| crystal | case | functional | remark | result |
|---|---|---|---|---|
| Ru(0001) (clean surface) | reaction Ru(EtCp)2 → C14H17Ru* + H* (by C-H scission; Ru(EtCp)2 = bis(ethylcyclopentadienyl)ruthenium) at a full inhibitor layer of acetone (bound by acetone → C3H5O* + ½ H2; 4.4 per nm²), 1.57 nm² cell | rev-vdW-DF2//r2SCAN+rVV10 | not checked against measurements; a spectator ligand has slipped on or left its metal; an unconfirmed saddle; the inhibitors move aside, over an unknown barrier | TS energy relative to separated reactants 2.39 eV; activation barrier from the adsorbed state 3.08 eV; transition-state destabilization by the inhibitor (positive if raised), inhibited minus uninhibited surface at their respective best sites 4.23 eV |
| amorphous SiO2 surface with an OH density of 4.1 nm⁻² | reaction O-[C3H9Si]* + CoCp(CO)2 → O-Co(CO)2* + [C3H9Si]C5H5 (CoCp(CO)2 = dicarbonyl(cyclopentadienyl)cobalt) at a full inhibitor layer of (dimethylamino)trimethylsilane (bound by SiMe3(NMe2) + H* → SiC3H9* + C2H7N; 2.8 per nm²), less one molecule per cell,, 1.45 nm² cell | ωB97M-V//r2SCAN+rVV10 | not checked against measurements; from a constrained structure, not a true saddle; one patch of a glass that a learned potential made; the slab has a lower form | TS energy relative to separated reactants 3.50 eV; activation barrier from the adsorbed state 4.19 eV |
| Cu(111) (clean surface) | reaction Hf(MeCp)2Me2 → Hf(MeCp)2Me* + Me* (Hf(MeCp)2Me2 = dimethylbis(methylcyclopentadienyl)hafnium) at a full inhibitor layer of aniline (bound by aniline → C6H6N* + ½ H2; 5.4 per nm²), 1.48 nm² cell | optB88-vdW//r2SCAN+rVV10 | not checked against measurements; a higher saddle may lie on the way; a surface atom is drawn up, over an unknown barrier; from a constrained structure, not a true saddle | TS energy relative to separated reactants 2.07 eV; activation barrier from the adsorbed state 2.75 eV; transition-state destabilization by the inhibitor (positive if raised), inhibited minus uninhibited surface at their respective best sites 2.16 eV |
| W(110) (clean surface) | reaction SiH(NMe2)3 → Si(NMe2)3* + H* (SiH(NMe2)3 = tris(dimethylamino)silane) at a full inhibitor layer of butanethiol (bound by BuSH → C4H9S* + ½ H2; 6.1 per nm²), less one molecule per cell,, 1.48 nm² cell | optB88-vdW//r2SCAN+rVV10 | not checked against measurements; from a constrained structure, not a true saddle; the inhibitors move aside, over an unknown barrier; the reference layer relaxed to a lower form | TS energy relative to separated reactants 3.63 eV; activation barrier from the adsorbed state 4.39 eV |